Simulation summary

H2 adsorbed on a full inhibitor layer of butanethiol (bound by BuSH + OH* → C4H9S* + H2O; 3.3 per nm²) on amorphous HfO₂ with 6.7 OH/nm² (lateral cell area: 1.19 nm²) was studied in r2SCAN+rVV10 (remark: one patch of a glass that a learned potential made), where its shortest distance from the molecule's H to the surface's Hf equals 3.21 Å and its net Bader charge of the adsorbed molecule equals -0.01 e.